crystal  space group  method  density [g/cm³]  energy above competing phases [meV/atom]  cohesive energy [eV/atom]  states at Fermi level [per eV per atom]
Bi17Te2  R-3m  r²SCAN+rVV10  9.46  9  2.58  0.27
Ba₄ZnGaN₄  #141  r²SCAN+rVV10  5.56  59  3.92  0.31